At the transition-state theory on r²SCAN+rVV10 level, a single Al adatom at a B step (with a triangular microfacet), with Ag in every second site of its edge, of Al(111) (remark: this method missed its lab check on barriers; the adatom is metastable, as it's lower once it enters or rearranges the surface; the added element's arrangement is assumed) shows a rate per path of descending the step by a hop (25 °C) of 1.3e+07 s⁻¹, a rate per path of descending the step by a hop (100 °C) of 1.5e+08 s⁻¹, a rate per path of descending the step by a hop (250 °C) of 2.4e+09 s⁻¹ and a rate per path of descending the step by a hop (400 °C) of 1.1e+10 s⁻¹.